BaO6PbSnTi (Imm2) was studied in GGA-PBE, where its Ba–neighbour distance averaged over the 4 closest atoms equals 2.752 Å.